LAK on r²SCAN geometries gives an In atom (neighbours O at 2.00, 2.07, 2.08, 2.21 and 2.22 Å; nearest metal Ga at 2.96 Å; 4.88 Å from the defect) at an O vacancy (charge +1; the missing O was bonded to 2 In and 1 Ga; nearest metals Ga at 1.9 Å, In at 2.0 Å, In at 2.5 Å, Ga at 3.3 Å and In at 3.7 Å) in low-density a-InGaZnO4 model with ρ = 4.75 g·cm⁻³ (remark: not checked against measurements; a learned potential made the glass; the isotropic part lacks core polarization; this form is never the stable one in HSE06) an a_iso(¹¹⁵In) of 40.1 MHz, a ¹¹⁵In hyperfine interaction along the principal axis of weakest coupling of 36.3 MHz, a ¹¹⁵In hyperfine coupling tensor principal component (intermediate in magnitude) of 36.7 MHz and a largest-magnitude principal value of the ¹¹⁵In hyperfine tensor of 47.2 MHz.
PBEsol predicts that the band of the rock of CH3 bonded to Si (mixed with the antisymmetric Si-C stretch of CH3 bonded to Si; skeletal bend at Si bonded to two C and two N; the 2nd highest in wavenumber of 4 such; one mode per cell) at the reacting site after the step N-H* + SiMe3(NMe2) → N-SiMe2(NMe2)* + CH4 on (0001) face of beta-Si3N4 carrying 6.0 NH2 sites and 6.0 NH sites per nm² (supercell cross-section 1.5 nm²) (remark: not checked against measurements; the product may have lower forms) has an I_IR per cell (E ⊥ surface) of 10 km/mol.
r²SCAN+rVV10 predicts that Bi-doped, O-deficient tetragonal HfO2 (P42/nmc) with Bi on 12.5% of cation sites and compensating vacancies on 3.12% of O sites (stress-free, Hf28Bi4O62 SQS supercell, one configuration) (remark: this method missed its lab check; the tetragonal cell is distorted, and is tetragonal only on average) has an energy difference from the polar Pca2_1 phase, E − E(Pca2_1) of -0.5 meV per formula unit.
PBEsol on r²SCAN geometries predicts that an extra Mo atom in organosilicate glass (SiCOH) with one methyl group to three Si (mean over cells' lowest sites) (remark: not checked against measurements; the glass is a bond-switching model) has an ε(2+/+) − E_v of 2.05 eV and an ε(+/0) − E_v of 3.01 eV.
r2SCAN gives Ag on C's site in C in Fd-3m (in its lowest form at each charge) (remark: the spin is unsure) a minimum principal component of the elastic dipole tensor, charge state -1, Fermi level at the valence band maximum (positive for expansion) of 35.7 eV, a median eigenvalue of P_ij for q = -1 and E_F = E_v (positive = lattice expansion) of 36.4 eV and a largest principal value of the elastic dipole tensor in charge state -1 with the Fermi level at the VBM (positive for lattice expansion) of 51.1 eV.
ωB97M-V/SMD//B3LYP-D4 predicts that aqueous-phase scission of the silicon–germanium bond in Si(GeH3)(OH)2-GeH3 (a molecular model for SiGe) by NH3 (3 extra explicit H2O, [etchant] = 1 M, associative pathway) (remark: this method missed its lab check; ωB97M-V's barriers for Ge and SiGe are far above those from measured etch rates) has a gas-phase ΔE_el part of the activation Gibbs energy at 25 °C of 49.3 kJ/mol, an implicit solvation contribution to the free energy barrier at 25 °C of -33.7 kJ/mol, a contribution of the zero-point energy change to the free energy of activation at 25 °C of 0.2 kJ/mol, a thermal enthalpy correction to ΔG‡ (excluding ZPE) at 25 °C of -4.8 kJ/mol and a −TΔS‡ at 25 °C of 63.2 kJ/mol.
r²SCAN+rVV10 predicts that the reaction [C2H5O]* + MoO2Cl2 → Cl* + [C2H5O]MoO2Cl at a full inhibitor layer of ethanol (bound by EtOH + OH* → C2H5O* + H2O; 3.4 per nm²), less one molecule per cell, on a-SiO2 with a surface OH coverage of 4.1 per nm² (simulation cell cross-section 1.45 nm²) (remark: one patch of a glass that a learned potential made; the slab has a lower form) has a Bader charge of the reacting Si atom at the transition state of 3.30 e, a Bader charge of the reacting O atom at the transition state of -1.32 e, a Bader charge of the reacting Mo atom at the transition state of 2.54 e and a Bader charge of the reacting Cl atom at the transition state of -0.65 e.
r²SCAN+rVV10//rev-vdW-DF2 predicts that the reaction Ti(N(CH3)2)2(NH2)Cl2* → Ti(N(CH3)2)2(NH2)Cl* + Cl* on N/Ti-terminated TiN(100) (remark: the same calculation in rev-vdW-DF2 missed its lab check) has an activation energy (E_a) relative to the adsorbed reactant state of 0.64 eV.
r²SCAN+rVV10 gives one Cr atom on free-standing monolayer 1H-MoS2 with a 21.8° tilt boundary of pentagons and heptagons, with S-S bonds (where it lands) a QTAIM charge of Cr of 1.05 e, a Hirshfeld-partitioned spin magnetization on Cr of 3.05 μ_B, a total magnetization of 2 μ_B, a closest Cr–S distance of 2.21 Å and a closest Cr–Mo distance of 2.77 Å.
transition-state theory on r²SCAN+rVV10 gives the reaction [CO2]H* + RuO4 → [CO2]ORuO2(OH)* at a full inhibitor layer of HCOOH (bound by HCOOH → CHO2* + ½ H2; 6.7 per nm²) on pristine Cu(111) (1.48 nm² supercell, gas pressure 10 Pa) (remark: not checked against measurements; with estimated vibrations) an Arrhenius E_a of the reaction from the adsorbed state at 250 °C of 1.23 eV, a log10 of the frequency factor for reaction of the adsorbed molecule in s⁻¹ at 250 °C of 13.2, a log10[k(250 °C)/s⁻¹] for the adsorbed precursor state reacting of 1.3, a log10(k_−1/s⁻¹) for the reverse step at 250 °C of -2.2 and a log10 of the reactive uptake coefficient at 250 °C of -0.6.
harmonic transition-state theory on optB88-vdW//rev-vdW-DF2 gives Ru(CH2CHCH2)(CH2CHCH)* → Ru(CH2CHCH2)* + CH2CHCH* on Ru(0001) (remark: the same calculation in rev-vdW-DF2 missed its lab check on barriers) a log10 of the forward rate constant in s⁻¹ at 200 °C of 8.4, a log10 of the forward rate constant in s⁻¹ at 300 °C of 9.4, a log10 of the forward rate constant in s⁻¹ at 400 °C of 10.1 and a common logarithm of the rate constant of the back reaction in s⁻¹ per site, at 300 °C and unit coverages of 9.9.
r2SCAN gives a complex of tungsten replacing indium and interstitial oxygen in bixbyite In2O3 (defect charge +1, In site with CN = 6, host d(In–O) = 2.13–2.23 Å) (remark: such values missed their lab check) an O 1s E_B(defective) − E_B(pristine) in the initial-state picture for an atom 4.0 Å from the defect centre of 0.51 eV.
r²SCAN+rVV10 gives a loss peak (mostly the Ge-H stretch of GeH bonded to Ge and two Si) in the infrared difference spectrum (after less before, reacting groups only, field normal to the surface, 20 cm-1 line width) of the step Cl* + H* → HCl(g) (at two bonded surface atoms (Ge-Cl and Ge-H)) on otherwise H-covered Si(110) (1.3 nm² cell) (remark: not checked against measurements; this method's intensities are noisy on Si and Ge, and weak ones by twofold or more; the product may have lower forms) an IR int. loss (normalized per cell, height-matched single line) of 12 km/mol.
B2GP-PLYP-D3(BJ)//ωB97X-D3(BJ) gives the gas-phase dissociative electron attachment e⁻ + WO2(NEtMe)2 → WO(NEtMe)2 + O⁻ (remark: not checked against measurements) a thermochemical reaction threshold ΔE(0 K) of 5.92 eV.
LC-ωPBE-D3(BJ)/SMD//B3LYP-D4 predicts that the Ge(SiH3)2(OH)-SiH3 + H2O2 reaction in water (Ge–Si bond oxidation, cluster model of SiGe) (1 M etchant, +3 explicit H2O, multi-step oxidation) (remark: this method missed its lab check; ωB97M-V's barriers for Ge and SiGe are far above those from measured etch rates) has a Gibbs free energy of activation ΔG‡ at 25 °C for the greatest climb from the reactants or any previously reached minimum of 142.9 kJ/mol and a log10 of the Eyring rate constant per bond (s⁻¹) at 25 °C and 1 M etchant of -12.2.
r2SCAN gives Ni segregant at the Al-terminated Rh(111)/α-Al2O3(0001) coincidence interface (lowest-energy site, one solute atom per 0.75 nm², 3:1 surface unit cell match, twist angle 30°, Al2O3 strain -2.2% and -2.2%) (remark: an idealized interface, with no sites tried inside the Al2O3; the host has moments that may be an artifact) a solute-to-nearest-O distance for the Ni solute of 2.28 Å, a solute-to-nearest-Al distance for the Ni solute of 2.51 Å, a solute-to-nearest-Rh distance for the Ni solute of 2.58 Å, a Q_Bader(Ni solute) of 0.29 e, an on-site moment of the Ni solute by Hirshfeld population analysis of 1.00 μ_B and a V_Vor(Ni solute) of 13.2 Å^3.